Calculated properties

Formula, Space group, Case, Method, Remark, Result
polar orthorhombic (Pca21) HfO2 with Mg on 6.25% of the cation sites and compensating vacancies on 3.12% of the O sites, -, "(001) film at -2% biaxial strain, one quasi-random Hf30Mg2O62 cell", r2SCAN+rVV10, -, mean net Bader charge of Mg 1.76 e; mean net Bader charge of Hf 2.72 e; mean net Bader charge of O -1.37 e
θ-Al2O3, -, "gallium at the aluminum position paired with a missing oxygen atom, -1 charge state, total spin 1/2, 4-coordinate Al site (average Al–O distance 1.77 Å) and 3-coordinate O site (average O–Al distance 1.79 Å), approximate point group C1", DD-PBE0 on HSE06 geometries, -, net spin magnetization summed over all Al sites 0.51 electrons; net spin magnetization summed over all Ga sites 0.17 electrons; net spin magnetization summed over all O sites 0.32 electrons
Mn at the Σ9 (221)[1-10] symmetric tilt grain boundary in bcc Mo, -, "substituting for Mo, 3.36 solute atoms per nm²", r2SCAN + Landauer transport, this method missed its lab check on pure metals' clean boundaries; the functionals differ widely on the added resistance; what a magnetic solute adds depends strongly on the functional; the functionals differ on the solute's moment; may not be converged, segregation-induced change in GB specific resistance -0.041 fΩ m²; ASR (area-specific resistance) 0.853 fΩ m²; average electron reflection coefficient 50.5 %; conductance per area from the Landauer formula 0.5924 ×10¹⁵ S/m²
bare Pt(111) surface, -, "F atom (bonded to Pt of the surface; one of 2 alike) of reacted XeF2 (split into Xe (on Pt) and 2 × F (on Pt)), 0.94 nm⁻² coverage", PBEsol ΔSCF on r2SCAN+rVV10 geometries, "its lab check passed, but had no case like this; other products may be lower", "F 1s BE (vs. E_F, one-point calibration to experiment) 681.57 eV"
the reaction Rh(cod)(Cp)* → Rh(cyclo[CCHCHCHCH])(cod)* + H* on Rh(100), -, "cod: 1,5-cyclooctadiene", r2SCAN+rVV10//rev-vdW-DF2, the same calculation in rev-vdW-DF2 missed its lab check, barrier height from the adsorbed reactant to the transition state 0.71 eV; apparent activation energy relative to the gas-phase reactant -1.69 eV
gas-phase insertion pathway from SiCl(CH3)3 + SiF2 to CH3SiCl(CH3)SiF2CH3, -, -, transition-state theory with Eckart tunneling on ωB97M-V//ωB97X-D3(BJ), this method missed its lab check on rates; may be far slower at low pressure, decadic logarithm of the fraction of reactive collisions in the infinite-pressure limit at 100 °C -27.5; decadic logarithm of the fraction of reactive collisions in the infinite-pressure limit at 200 °C -22.9; decadic logarithm of the fraction of reactive collisions in the infinite-pressure limit at 300 °C -19.8; decadic logarithm of the fraction of reactive collisions in the infinite-pressure limit at 400 °C -17.7
bare Ge(100) slab with p(2×2) dimer buckling, -, "C atom (bonded to 2 H and C, and to Ge of the surface; one of 2 alike) of intact adsorbed C2H4, 0.78 nm⁻² coverage", r2SCAN on r2SCAN+rVV10 geometries, -, "C Bader charge (ground state) -0.32 e; net Bader charge of the core-ionized carbon atom, core-hole charge included -1.19 e; increase in the adsorbate's Bader electron population with the core hole (an overestimate of the charge transfer) 0.60; max–min spread in initial-state C 1s chemical shifts among like atoms 0.09 eV"
wurtzite GaN, P63mc, "Fe on Ga's site next to a vacancy of Ga, in its lowest form at each charge", DD-r2SCAN, the spin is unsure; not checked against measurements, "relaxation volume ΔV_rel of the 0 charge state 3.8 Å³; dE_f/dε for biaxial strain in the (001) plane, tension positive, q = 0 -86 meV/%; strain derivative of the defect formation energy for uniaxial stress along [100] (tensile strain positive), charge state 0, minimum over defect orientations -31 meV/%; maximum ∂E_form/∂ε over orientations, uniaxial tension along [100] with lateral relaxation, charge state 0 -25 meV/%"